rev-vdW-DF2 predicts that ordered Hf₀.₁₂₅Ti₀.₈₇₅S [P6̄m2] (remark: doubtful: the average over energy may be far from the value at the Fermi level itself, and can even change the other way) has an electronic density of states near the Fermi level (within about 0.4 eV) of 0.326 states/eV per atom.
HSE06 hybrid DFT predicts that Cd5Zn2S6Se [R3m] (-3% uniaxial strain along [0001]) has a theoretical Eg (direct) of 2.213 eV.
B3PW91 predicts that Cs₃RhF₆ [C2/m] (+2% axial strain along [010] at fixed cross-section) has a theoretical Eg (direct) of 4.780 eV.
HSE06 hybrid DFT gives a 2D sheet of TaWS₂Se₂ a theoretical electronic band gap of 0.00 eV.
PBEsol+SOC gives CrMnGe [P6₃/mmc] (remark: doubtful) a magnetic moment per atom of 0.21 μ_B/atom.
GGA-PBEsol gives Li₅HF₄ [C2/m] an atomic volume of 8.1 Å^3/atom.
DFT-LDA gives ScPtCuIn [F-43m] a formation energy from the elements of -0.68 eV per atom.
HSE06 hybrid DFT predicts that TiAl₈ [I4/mmm] has an atomic volume of 16.2 Å^3/atom.
HSE06 hybrid DFT gives MgCd₃Zn₂Te₆ [Cm] an atomic volume of 32.9 Å^3/atom.
GGA-PBEsol predicts that Ta₃Au₅ [P4/mmm] has a formation energy from the elements of -0.01 eV per atom.
HSE06@PBE predicts that Sn3GeO8 [Pmmm] (-1% biaxial strain in the (010) plane) has a theoretical Eg (direct) of 2.809 eV.
PET-OMat-S (machine-learned potential) gives Ta₂MnNi [P4/mmm] a lowest Γ-point phonon frequency excluding acoustic modes (imaginary reported as negative) of 91.77 cm^-1.
DFT-LDA gives ZrTi₂Se₆ [C2/m] an electronic density of states near the Fermi level (within about 0.2 eV) of 0.246 states/eV per atom.
r2SCAN meta-GGA gives In₃GaAl₆As₆Sb₄ [C2] (under uniaxial strain of +1% in the [100] direction) a theoretical electronic band gap of 1.06 eV.
GGA-PBEsol gives ordered Cd₀.₆₂₅Hg₀.₃₇₅S [P3m1] ((112̄0) in-plane biaxial strain of -1.6%) an atomic volume of 24.7 Å^3/atom.
GGA-PBEsol predicts that Au₄MnTe₄ [I4̄2m] has an atomic volume of 26.6 Å^3/atom.
r2SCAN meta-GGA gives Zr₄CrS₄ [I4/m] an atomic volume of 19.0 Å^3/atom.
r2SCAN meta-GGA predicts that TaGe₂ (tantalum digermanide) [Pnma] (under uniaxial strain of +1% in the [100] direction) has a longest Ta bond length in the first coordination shell of 2.907 Å and a ⟨ε⊥⟩ of -0.263 %.
TPSS gives AgCu₂GaS₄ [Pmn2₁] an electronic density of states near the Fermi level (within about 0.4 eV) of 0.669 states/eV per atom.
r2SCAN meta-GGA predicts that BaSbAsO6 [P312] has a cell parameter a of 5.120 Å, a lattice constant c of 5.824 Å, a mass per unit volume of 5.400 g/cm³ and an average nearest-neighbor distance ⟨dNN⟩ of 1.962 Å.
BEEF-vdW gives Co₅Al [Amm2] (FM state) a magnetic moment per atom of 1.14 μ_B/atom.
PET-OMat-S (machine-learned potential) gives Ti₃PtS₆Se₂ [P3m1] (remark: doubtful: it includes the strain energy of another functional's geometry) a formation energy from the elements of -1.01 eV per atom.
PET-OMAD-S (machine-learned potential) gives Pb₂Zn₅S₇ [R3m] an atomic volume of 22.4 Å^3/atom.
LAK predicts that NbMoN₂ [P3̄m1] has an electronic density of states near the Fermi level (within about 0.2 eV) of 0.401 states/eV per atom and an average Fermi velocity of 5.936 10⁵ m/s.